a-Si₀.₅₅Y₀.₃₆Mg₀.₀₉O₁.₇₃ | r²SCAN+rVV10 (remark: a learned potential made the glass) | harmonic lattice specific heat C_V at 500 K 0.735 kJ/(kg K) | harmonic lattice specific heat C_V at 600 K 0.772 kJ/(kg K)
a-Si₀.₅₆Zr₀.₂₃Sr₀.₁₆Mg₀.₀₅OxNy (N/(N+O) = 0.54) | r²SCAN+rVV10 (remark: a learned potential made the glass) | harmonic lattice specific heat C_V at 500 K 0.682 kJ/(kg K) | harmonic lattice specific heat C_V at 600 K 0.718 kJ/(kg K)
a-Si₀.₅Al₀.₂₅Ti₀.₂₅O₁.₈₇₅ | r²SCAN+rVV10 (remark: a learned potential made the glass) | harmonic lattice specific heat C_V at 100 K 0.260 kJ/(kg K) | harmonic lattice specific heat C_V at 150 K 0.411 kJ/(kg K) | harmonic lattice specific heat C_V at 200 K 0.537 kJ/(kg K) | harmonic lattice specific heat C_V at 250 K 0.641 kJ/(kg K) | harmonic lattice specific heat C_V at 300 K 0.725 kJ/(kg K) | harmonic lattice specific heat C_V at 400 K 0.848 kJ/(kg K)
amorphous Al69Hf31 oxynitride with 20% N | r²SCAN+rVV10 (remark: a learned potential made the glass) | harmonic lattice specific heat C_V at 100 K 0.145 kJ/(kg K) | harmonic lattice specific heat C_V at 150 K 0.238 kJ/(kg K) | harmonic lattice specific heat C_V at 200 K 0.320 kJ/(kg K) | harmonic lattice specific heat C_V at 250 K 0.386 kJ/(kg K) | harmonic lattice specific heat C_V at 300 K 0.437 kJ/(kg K) | harmonic lattice specific heat C_V at 400 K 0.506 kJ/(kg K)
amorphous As23Se77 | r²SCAN+rVV10 (remark: a learned potential made the glass) | harmonic lattice specific heat C_V at 500 K 0.314 kJ/(kg K) | harmonic lattice specific heat C_V at 600 K 0.316 kJ/(kg K)
a-Ti₀.₃Nb₀.₂₇Zr₀.₂₄Si₀.₁₉O₂.₁₃₅ | r²SCAN+rVV10 (remark: a learned potential made the glass) | harmonic lattice specific heat C_V at 100 K 0.209 kJ/(kg K) | harmonic lattice specific heat C_V at 150 K 0.328 kJ/(kg K) | harmonic lattice specific heat C_V at 200 K 0.423 kJ/(kg K) | harmonic lattice specific heat C_V at 250 K 0.495 kJ/(kg K) | harmonic lattice specific heat C_V at 300 K 0.550 kJ/(kg K) | harmonic lattice specific heat C_V at 400 K 0.624 kJ/(kg K)
a-Hf₀.₄La₀.₃₆Zr₀.₂₄OxNy (N/(N+O) = 0.25) | r²SCAN+rVV10 (remark: a learned potential made the glass) | harmonic lattice specific heat C_V at 100 K 0.141 kJ/(kg K) | harmonic lattice specific heat C_V at 150 K 0.204 kJ/(kg K) | harmonic lattice specific heat C_V at 200 K 0.250 kJ/(kg K) | harmonic lattice specific heat C_V at 250 K 0.283 kJ/(kg K) | harmonic lattice specific heat C_V at 300 K 0.307 kJ/(kg K) | harmonic lattice specific heat C_V at 400 K 0.337 kJ/(kg K)
Co₇₁Si₁₁Ta₁₈ amorphous alloy | r²SCAN (remark: a learned potential made the glass) | harmonic lattice specific heat C_V at 100 K 0.178 kJ/(kg K) | harmonic lattice specific heat C_V at 150 K 0.236 kJ/(kg K) | harmonic lattice specific heat C_V at 200 K 0.267 kJ/(kg K) | harmonic lattice specific heat C_V at 250 K 0.284 kJ/(kg K) | harmonic lattice specific heat C_V at 300 K 0.294 kJ/(kg K) | harmonic lattice specific heat C_V at 400 K 0.305 kJ/(kg K)